Computed values

At the HSE06 with spin-orbit coupling where it matters, at 300 K level, monoclinic Ca3Ge2P4 (P21/c, monoclinic) shows a density-of-states mass of the electrons in HSE06 of 1.25 mₑ.
At the HSE06 level, tetragonal AgMg2AlTe4 (I-42m, tetragonal) shows a calculated least direct gap of 2.63 eV and a calculated band gap with spin-orbit coupling of 2.40 eV.